First-principles data

## La2Au2ZnAl in Pmc21, no spin
r²SCAN results
shear elastic modulus: 19.1 GPa
E-modulus: 52.7 GPa

## cesium thorium telluride CsTh2Te6 in Amm2, orthorhombic
r2SCAN+rVV10 results
shear elastic modulus: 18 GPa
E-modulus: 45 GPa

## intermetallic La2CdBi4 in I-4m2, tetragonal, no spin
r²SCAN results
shear elastic modulus: 19 GPa
E-modulus: 51 GPa

## yttrium nickel lead phosphide Y2NiPbP in P63/mmc, hexagonal
r²SCAN results
shear elastic modulus: 41 GPa
E-modulus: 106 GPa